Computed values

Task: estimate the SevenNet-0+D3(BJ) (machine-learned potential) result for Sn2S3Se (P3m1) (+2% biaxial strain in the (0001) plane, other dimensions held).
Answer: total energy per atom referenced to zero strain 7.373 meV per atom and average in-plane normal stress (+ tensile, − compressive) 2.474 GPa

Task: estimate the rev-vdW-DF2 result for Pb3HgTe4 (R3m).
Answer: computed Eg 0.34 eV